Simulation summary

The (100) surface of GeO2 (space group C2/m) was studied in r2SCAN, where its ionisation energy equals 8.77 eV.
a Sc$_4$Nd$_3$CaTe$_8$(11$\bar{2}$0) slab (space group R3m, No. 160) was studied in r2SCAN, where its surface energy γ equals 0.63 J/m^2.
calcium metatantalate (space group P$\bar{3}$1m, No. 162) was studied in r²SCANh, where its calculated band-gap energy equals 5.66 eV. When CaTa2O6 (phase not stated) is measured, the band gap is 4.0 eV.
Within r²SCAN with the coupling to phonons, Ti2V3C5 (space group R-3m) (spin-orbit: if heavy) is found to have a linear specific heat coefficient γ$_{el}$ (r2SCAN, incl. any SOC correction) of 15.18 mJ/(mol K²).
Within r2SCAN, a ScAgBa$_2$O$_4$(110) slab (space group P4/mmm, No. 123) (remark: may be polar) is found to have a surface energy γ of 1.76 J/m^2.
Within r2SCAN, Al$_2$Fe$_2$SiTe$_2$ (space group R$\bar{3}$m, No. 166) is found to have a K$_0$ of 34 GPa.
Within HSE06+D3, GeSbSe2F (space group C2/m) is found to have a net spin moment of 0.00 Bohr magnetons per atom.
Within r²SCAN+rVV10, a Cu$_2$SrKSb$_2$(10$\bar{1}$3) slab (space group P$\bar{3}$m1, No. 164) is found to have a surface energy γ of 0.72 J/m^2.